amorphous InGaZnO4 (cooled at 270 K/ps), O atom (bonded to 2 In, 1 Ga and 1 Zn; 3.88 Å from the defect) at an O vacancy holding one H (charge +1; as H on metal; the missing O was bonded to 2 In and 1 Zn; nearest metals Zn at 1.9 Å, In at 2.1 Å, In at 2.3 Å, Ga at 3.2 Å and Ga at 3.3 Å) by LAK on r2SCAN geometries (remark: such values missed their lab check; a learned potential made the glass) => quadrupole coupling C_Q of ¹⁷O 1.82 MHz